Calculated properties

aq. H2O2 oxidation of SiH(GeH3)(SiH3)-GeH3 (Si-Ge bond, SiGe cluster model), with 3 extra water molecules treated explicitly, 1 mol L⁻¹ etchant, oxidation via a multistep mechanism
functional: ωB97M-V/C-PCM//B3LYP-D4
remark: this method missed its lab check; ωB97M-V's barriers for Ge and SiGe are far above those from measured etch rates
free energy of activation ΔG_act (25 °C, max. rise from reactants or any prior minimum): 148.5 kJ/mol
log10 of the pseudo-first-order Eyring rate constant per bond in s⁻¹ at 25 °C and 1 mol/L etchant: -13.2

gas-phase dissociation ZnMe2(PMe3) → ZnMe2 + PMe3
functional: PBE0-D3(BJ)//ωB97X-D3(BJ)
remark: not checked against measurements
bond dissociation energy at 0 K: 0.34 eV

the aqueous cleavage of the Si-O bond of Si(OH)3-OSiH3 (a cluster model of SiO2) by HF with acetic acid, 3 further explicit waters, etchant at 1 mol/L, its parts already together, associative path
functional: ωB97M-V/SMD//B3LYP-D4
remark: this method missed its lab check
free energy of activation ΔG_act (25 °C, max. rise from reactants or any prior minimum): 46.2 kJ/mol
log10 of the per-bond transition state theory rate in s⁻¹ at 25 °C with 1 M preformed etchant complex: 4.7

In2O3 with an amorphous structure, In atom (bonded to 5 O; 3.82 Å from the defect) at interstitial H (charge -1; as H on metal; nearest metals In at 1.8 Å, In at 2.0 Å, In at 2.8 Å, In at 3.2 Å and In at 3.3 Å)
functional: r²SCAN
remark: not checked against measurements; a learned potential made the glass; usually not the lowest form at this charge; without the cell's charged background, about 0.2 eV higher per unit of positive charge; with the core hole its sign may differ
In 1s BE shift (initial state only) vs. mean In BE of the defect-free film: -0.28 eV
initial-state ΔBE(In 1s) vs. the same atom without the defect: -0.18 eV

amorphous Si3N4 with 4.3 NH2 and 4.3 NH per 100 Å² of surface, reaction N-H* + Si2H6 → N-SiH2(SiH3)* + H2, 10 Pa gas pressure, 1.16 nm² cell
functional: transition-state theory on r²SCAN+rVV10
remark: this method missed its lab check on sticking probabilities; a lower path may exist; its edge-sharing tetrahedra may be unusually reactive; one patch of a glass that a learned potential made; the slab has a lower form
Arrhenius activation energy referenced to the adsorbed state at 250 °C: 1.22 eV
log10 of the frequency factor for reaction of the adsorbed molecule in s⁻¹ at 250 °C: 11.5
log10 of the rate constant from the adsorbed state in s⁻¹ at 250 °C: -0.3
log10 of the reverse rate constant in s⁻¹ at 250 °C: -5.2
log10 of the reactive sticking coefficient at 250 °C: -12.5

native copper oxide modeled as Cu2O(100) with 5.6 bridging OH nm⁻², reaction RuCpEt(CO)2 → C9H9O2Ru* + H* (by C-H scission; RuCpEt(CO)2 = dicarbonyl(cyclopentadienyl)(ethyl)ruthenium), 10 Pa gas pressure, 1.43 nm² cell
functional: transition-state theory on r²SCAN+rVV10
remark: this method missed its lab check on sticking probabilities; a by-product's leaving isn't counted; the product can fall back, so it assumes a further step that takes 1 s; with estimated vibrations
log10 of the net rate per site in s⁻¹ at 150 °C, ignoring competing reactions: -8.0
log10 of the net rate per site in s⁻¹ at 250 °C, ignoring competing reactions: -6.8
log10 of the net rate per site in s⁻¹ at 350 °C, ignoring competing reactions: -7.3
log10 of the net rate per site in s⁻¹ at 450 °C, ignoring competing reactions: -8.2

a-InGaZnO4 at a low density of 5.24 g/cm³, O atom (bonded to 2 Ga and 1 Zn at 1.83 to 1.96 Å), sample 7, generated by quenching, no defect introduced
functional: r²SCAN with semicore states
remark: such values missed their lab check; a learned potential made the glass
C_Q(¹⁷O): 5.03 MHz

pair of neutral Ar and Pd atoms in vacuum, different orbitals for different spins, lowest state found
functional: scalar-relativistic r²SCAN
net number of unpaired electrons at 1.2 Å: 0.00
net number of unpaired electrons at 1.3 Å: 0.00
net number of unpaired electrons at 1.4 Å: 0.00
net number of unpaired electrons at 1.5 Å: 0.00
net number of unpaired electrons at 1.6 Å: 0.00
net number of unpaired electrons at 1.8 Å: 0.00

GaN (gallium(III) nitride), phosphorus dopant on a nitrogen site, total spin moment of 1 μB in the +1 charge state and 0 μB in the 0 charge state
functional: HSE06 + one-dimensional multiphonon theory
remark: from an extrapolated curve; near or past the s-wave limit, so it only shows fast capture; such values missed their lab check badly, and real capture can be far faster
direct NMP hole capture cross section, 300 K, charge state 0: 4.6e-14 cm²
direct NMP hole capture cross section, 150 K, charge state 0: 7.1e-14 cm²
direct NMP hole capture cross section, 450 K, charge state 0: 3.5e-14 cm²
hole trapping coefficient at 300 K via direct multiphonon emission, trap charge state 0 prior to capture: 4.7e-07 cm³/s
E_a of the hole-capture cross-section σ_p(T) around 300 K (initial charge state q = 0): -0.02 eV

amorphous multicomponent oxide with In, Ga and Zn cations in a mole ratio of 3:1:2, O atom (bonded to 3 In and 1 Ga; 3.62 Å from the defect) at an O vacancy holding one H (charge +1; as H on metal; the missing O was bonded to 3 In; nearest metals In at 2.0 Å, In at 2.3 Å, In at 2.5 Å, Zn at 3.6 Å and In at 3.7 Å)
functional: r²SCAN
remark: not checked against measurements; a learned potential made the glass; without the cell's charged background, about 0.2 eV higher per unit of positive charge; with the core hole its sign may differ
O 1s BE shift (initial state only) vs. mean O BE of the defect-free film: -0.17 eV
initial-state ΔBE(O 1s) vs. the same atom without the defect: 0.03 eV

β-gallia, lithium in an interstitial position
functional: HSE
shortest Li–O bond length, q = +1: 1.74 Å

4H-carborundum [P63mc], platinum dopant on a silicon site, at a hexagonal (h) Si lattice site, total spin moment 3 μB in the -1 charge state and 2 μB in the -2 charge state
functional: HISS
remark: such values missed their lab check
vertical emission energy for radiative electron capture at charge state -1: 0.40 eV
Franck-Condon photoionization energy for electron release from charge -2: 0.97 eV
vertical PL energy, valence band hole captured by the defect at q = -2: 2.72 eV
vertical photoionisation energy for hole release from charge state -1: 3.28 eV

a single Rh adatom on Ta(110)
functional: transition-state theory on r²SCAN+rVV10
remark: this method missed its lab check on barriers
jump rate per path along the easiest diffusion direction at 25 °C: 40 s⁻¹
jump rate per path along the easiest diffusion direction at 100 °C: 5400 s⁻¹
jump rate per path along the easiest diffusion direction at 250 °C: 1.4e+06 s⁻¹
jump rate per path along the easiest diffusion direction at 400 °C: 3.1e+07 s⁻¹

ligand-exchange intermediate for MoI4(g) + BH3(g) → MoHI3(g) + BH2I(g), triplet state, old and new bonds both present
functional: ωB97X-V
B–I distance (bond formed in the reaction): 2.23 Å
B-I Mayer bond order (bond formed by the reaction): 0.90

Co(tmeda)Cl2 adsorbed on Co/Si-terminated CoSi(100) precovered with 16.6 Si per nm², 1.56 nm² cell, tmeda: tetramethylethylenediamine
functional: rev-vdW-DF2
remark: this method missed its lab check on clean surfaces; the surface itself rearranges; the layer rearranges into a lower form than its reference; an adsorbed state may be short-lived
energy of adsorption (negative = exothermic): -2.80 eV

a-HfO2 with an OH site density of 6.7 sites/nm², H2 adsorbed on a full inhibitor layer of 3-hexyne (bound by hexyne + H* → C6H11*; 2.5 per nm²), 1.19 nm² supercell
functional: rev-vdW-DF2//r²SCAN+rVV10
remark: r2SCAN+rVV10 missed its lab check on layers' densities and losses; one patch of a glass that a learned potential made
adsorption energy of the intact molecule, negative when bound: -0.08 eV